DFT results

## PtTiS2Se2 [C2/m]
r²SCAN+rVV10 results
density: 6.098 g/cm³
mean nearest-neighbor separation: 2.453 angstrom
a-axis length: 13.32 angstrom
b-axis length: 3.543 angstrom
c lattice constant: 5.970 angstrom
cell angle beta (conventional cell): 116.0 °

## Al6AsN5 [P31m]
r²SCAN results
density: 3.573 g/cm³
mean nearest-neighbor separation: 1.936 angstrom
a-axis length: 5.634 angstrom
c lattice constant: 5.188 angstrom
average distance between N and its 4 nearest neighbours: 1.921 angstrom
average distance between As and its 4 nearest neighbours: 2.360 angstrom

## Zr4GeSi [I422]
r²SCAN results
density: 6.535 g/cm³
mean nearest-neighbor separation: 2.788 angstrom
a-axis length: 6.648 angstrom
c lattice constant: 5.354 angstrom
average distance between Zr and its 15 nearest neighbours: 3.232 angstrom

## AgCaSi3 [I4mm]
r²SCAN results
density: 4.123 g/cm³
mean nearest-neighbor separation: 2.630 angstrom
a-axis length: 4.275 angstrom
c lattice constant: 10.23 angstrom
mean bond length between the Ag site and its 5 nearest neighbours: 2.539 angstrom

## Pd3MoSe8 [R-3]
GGA-PBEsol results
density: 7.578 g/cm³
mean nearest-neighbor separation: 2.494 angstrom
a-axis length: 8.691 angstrom
c lattice constant: 10.52 angstrom
average distance between Pd and its 6 nearest neighbours: 2.573 angstrom
average distance between Mo and its 6 nearest neighbours: 2.481 angstrom

## ZnPdYGe2 [I-4m2]
r²SCAN results
density: 7.508 g/cm³
mean nearest-neighbor separation: 2.605 angstrom
a-axis length: 4.086 angstrom
c lattice constant: 10.76 angstrom
mean bond length between the Ge site and its 5 nearest neighbours: 2.502 angstrom

## Al2Ga4InSb7 [R3m]
r²SCAN results
density: 5.157 g/cm³
mean nearest-neighbor separation: 2.670 angstrom
a-axis length: 4.389 angstrom
c lattice constant: 75.29 angstrom
mean bond length between the Sb site and its 4 nearest neighbours: 2.689 angstrom

## Nb3Hf [Fm-3m]
r²SCAN results
density: 10.04 g/cm³
mean nearest-neighbor separation: 2.906 angstrom
a-axis length: 6.712 angstrom
mean bond length between the Hf site and its 8 nearest neighbours: 2.906 angstrom

## Au2HgGeTe4 [I-42m]
r²SCAN results
density: 7.715 g/cm³
mean nearest-neighbor separation: 2.700 angstrom
a-axis length: 6.395 angstrom
c lattice constant: 12.40 angstrom
mean bond length between the Ge site and its 4 nearest neighbours: 2.656 angstrom

## GaScInB2N5 [Cm]
r²SCAN results
density: 5.323 g/cm³
mean nearest-neighbor separation: 1.732 angstrom
a-axis length: 15.16 angstrom
b-axis length: 3.002 angstrom
c lattice constant: 4.566 angstrom
cell angle beta (conventional cell): 105.3 °

## Pt2Sc2MgLi [P-1]
r²SCAN results
density: 7.958 g/cm³
mean nearest-neighbor separation: 2.711 angstrom
average distance between Mg and its 12 nearest neighbours: 2.925 angstrom
average distance between Li and its 12 nearest neighbours: 2.902 angstrom

## TaAlO4 [Cmmm]
HSE results
density: 7.309 g/cm³
mean nearest-neighbor separation: 1.941 angstrom
a-axis length: 6.369 angstrom
b-axis length: 6.498 angstrom
c lattice constant: 2.985 angstrom
mean bond length between the Al site and its 6 nearest neighbours: 1.935 angstrom
measured: TaAlO4 (alumotantite, Pbcn): density = 7.47 g/cm³

## Al3In2As3P2 [R3m]
r²SCAN results
density: 4.135 g/cm³
mean nearest-neighbor separation: 2.437 angstrom
a-axis length: 4.081 angstrom
c lattice constant: 49.91 angstrom
mean bond length between the P site and its 4 nearest neighbours: 2.485 angstrom

## Ti3Ni2Ga [P4/mmm]
r²SCAN results
density: 6.483 g/cm³
mean nearest-neighbor separation: 2.608 angstrom
a-axis length: 2.883 angstrom
c lattice constant: 10.19 angstrom
d_avg (Ti site to first-shell neighbours): 2.778 angstrom

## AuNCO [Cmcm]
r²SCAN results
density: 6.150 g/cm³
mean nearest-neighbor separation: 1.405 angstrom
a-axis length: 3.320 angstrom
c lattice constant: 5.610 angstrom
mean bond length between the Au site and its 6 nearest neighbours: 2.629 angstrom

## In3P2Sb [Cm]
r²SCAN results
density: 5.088 g/cm³
mean nearest-neighbor separation: 2.602 angstrom
a-axis length: 22.49 angstrom
b-axis length: 4.327 angstrom
c lattice constant: 7.513 angstrom
cell angle beta (conventional cell): 109.4 °

## Mg4LaCa [Immm]
r²SCAN results
density: 2.622 g/cm³
mean nearest-neighbor separation: 3.211 angstrom
a-axis length: 5.345 angstrom
b-axis length: 7.148 angstrom
c lattice constant: 9.158 angstrom
d_avg (Mg site to first-shell neighbours): 3.324 angstrom

## Cu2PtHf [P4/mmm]
r²SCAN results
density: 13.82 g/cm³
mean nearest-neighbor separation: 2.714 angstrom
a-axis length: 3.838 angstrom
c lattice constant: 4.083 angstrom
mean bond length between the Cu site and its 12 nearest neighbours: 2.773 angstrom

## Sn2In5MgNi4 [P-42m]
r²SCAN results
density: 7.626 g/cm³
mean nearest-neighbor separation: 2.651 angstrom
a-axis length: 6.153 angstrom
c lattice constant: 6.157 angstrom
average distance between Mg and its 4 nearest neighbours: 2.709 angstrom
average distance between Sn and its 4 nearest neighbours: 2.635 angstrom

## SnTe2 [Pnnm]
r²SCAN results
density: 5.719 g/cm³
mean nearest-neighbor separation: 2.916 angstrom
a-axis length: 6.009 angstrom
b-axis length: 7.982 angstrom
c lattice constant: 4.527 angstrom
mean bond length between the Sn site and its 6 nearest neighbours: 3.180 angstrom

## BaAg2S2 [I41/amd]
HSE results
density: 5.089 g/cm³
mean nearest-neighbor separation: 2.531 angstrom
a-axis length: 6.464 angstrom
c lattice constant: 13.03 angstrom
mean bond length between the S site and its 2 nearest neighbours: 2.379 angstrom

## Cu7Zn [Fm-3m]
r²SCAN results
density: 9.076 g/cm³
mean nearest-neighbor separation: 2.546 angstrom
a-axis length: 7.201 angstrom
mean bond length between the Zn site and its 12 nearest neighbours: 2.546 angstrom

## Zn4S2SeTe [Amm2]
HSE results
density: 4.827 g/cm³
mean nearest-neighbor separation: 2.416 angstrom
a-axis length: 4.020 angstrom
b-axis length: 8.036 angstrom
c lattice constant: 11.34 angstrom
mean bond length between the Zn site and its 4 nearest neighbours: 2.462 angstrom

## In2CuAuS4 [I-4]
r²SCAN results
density: 5.674 g/cm³
mean nearest-neighbor separation: 2.380 angstrom
a-axis length: 5.638 angstrom
c lattice constant: 11.39 angstrom
mean bond length between the S site and its 4 nearest neighbours: 2.452 angstrom